Calculated properties

Crystal; Symmetry; Case; Theory; Remark; Result
4H-SiC; -; Rh_Si center, on the hexagonal site of Si, net spin 0 μB at charge +1 and 1 μB at charge 0; HISS + one-dimensional multiphonon theory with HSE06 coupling; "from an extrapolated curve; other routes probably dominate; such values missed their lab check badly, and real capture can be far faster"; direct multiphonon-emission cross section for conduction-band electron capture at 300 K, q = +1 6.9e-22 cm²
monoclinic HfO2; P21/c; Ni on Hf's site, net spin 2 μB at charge 0 and 1 μB at charge -1; HSE06 + one-dimensional multiphonon theory; "the spin is unsure; the host also self-traps holes; from an extrapolated curve; near or past the s-wave limit, so it only shows fast capture; such values missed their lab check badly, and real capture can be far faster"; "hole capture cross-section σ_p at 300 K via direct multiphonon emission, defect charge q = -1 before capture 3.2e-13 cm²; hole capture cross-section σ_p at 150 K via direct multiphonon emission, defect charge q = -1 before capture 7.1e-13 cm²; hole capture cross-section σ_p at 450 K via direct multiphonon emission, defect charge q = -1 before capture 1.9e-13 cm²; direct multiphonon hole capture coefficient at 300 K for the defect in charge state -1 2.1e-06 cm³/s; activation energy of the hole capture cross section near 300 K for charge state -1 -0.03 eV"